Ag9Cu (Pmmm), neutral Ag vacancy (site 5 of 5), 40-atom cell by DFT (r2SCAN) => mean density of states in a window of roughly ±0.4 eV centred on E_F 0.255 states/eV per atom
Y3GeC (Cmcm), neutral Ge vacancy, 30-atom cell by hybrid DFT (HSE06) => mean density of states in a window of roughly ±0.4 eV centred on E_F 0.587 states/eV per atom